First-principles data

hexagonal gallium nitride, B-Sn pair (B(Ga)–Sn(Ga)), charge +1, C1 symmetry, atom: the defect's B, with 4 N as neighbours / DFT-r2SCAN / single-atom (Einstein) wavenumber (stiffest axis, with all other atoms held) 660 cm-1 / single-atom (Einstein) wavenumber (middle axis, with all other atoms held) 620 cm-1 / single-atom (Einstein) wavenumber (softest axis, with all other atoms held) 592 cm-1
h-BN [P63/mmc], N on B's site next to a vacancy of B, at the measured lattice, charge +2, C2v symmetry, atom: the other of the defect's two N, with 1 N and 2 B as neighbours / DFT-r2SCAN (remark: the defect's name may not fit its relaxed structure) / single-atom (Einstein) wavenumber (stiffest axis, with all other atoms held) 1033 cm-1 / single-atom (Einstein) wavenumber (middle axis, with all other atoms held) 968 cm-1 / single-atom (Einstein) wavenumber (softest axis, with all other atoms held) 420 cm-1
ferroelectric orthorhombic hafnium oxide, Zr-H pair (Zr(Hf)–Hᵢ), charge -1, C1 symmetry, atom: the defect's H, with 2 Hf, 1 Zr and 5 O as neighbours / DFT-r2SCAN / single-atom (Einstein) wavenumber (stiffest axis, with all other atoms held) 1557 cm-1 / single-atom (Einstein) wavenumber (middle axis, with all other atoms held) 1326 cm-1 / single-atom (Einstein) wavenumber (softest axis, with all other atoms held) 1063 cm-1
α-beryllium oxide, vacancy-H pair (V(O)–Hᵢ), charge -1, Cs symmetry, atom: the defect's H, with 3 Be as neighbours / DFT-r2SCAN / single-atom (Einstein) wavenumber (stiffest axis, with all other atoms held) 2347 cm-1 / single-atom (Einstein) wavenumber (middle axis, with all other atoms held) 1638 cm-1 / single-atom (Einstein) wavenumber (softest axis, with all other atoms held) 1442 cm-1
zinc-blende aluminum arsenide [F-43m], Si-vacancy pair (Si(Al)–V(Al)), charge 0, Cs symmetry, atom: the defect's Si, with 4 As as neighbours / PBEsol at r²SCAN's lattice (remark: the ground state's spin is unsure) / single-atom (Einstein) wavenumber (stiffest axis, with all other atoms held, 64-site cell, one k-point) 348 cm-1
monoclinic ZrO2 [P21/c], Cl on O's site next to Sc on Zr's site, charge +2, at a 3-fold site of O, C1 symmetry, atom: the defect's Cl, with 1 O, 1 Sc and 2 Zr as neighbours / RPBE at r²SCAN's lattice / single-atom (Einstein) wavenumber (stiffest axis, with all other atoms held) 325 cm-1
4H-silicon carbide [P6₃mc], S-F pair (S(C)–Fᵢ), 4H polytype, charge 0, Cs symmetry, atom: the defect's F, with 3 Si, 1 S and 4 C as neighbours / HSE06 at r²SCAN's lattice / single-atom (Einstein) wavenumber (stiffest axis, with all other atoms held) 460 cm-1